Computed values

| Compound | Space group | Method | Result |
|---|---|---|---|
| delafossite CoPdO2 | R-3m | r2SCAN | width of the photon-energy range with indefinite permittivity 0.53 eV; C* (CIE L*C*h) 3; a* 2; CIE b* -1; intermediate-to-maximum principal plasma frequency ratio 1; visible light transmission (VLT) at 10 nm film thickness 38 % |
| rhombohedral Tl2Mn3F8 | R-3m | r2SCAN+U | calculated min. direct gap 3.28 eV |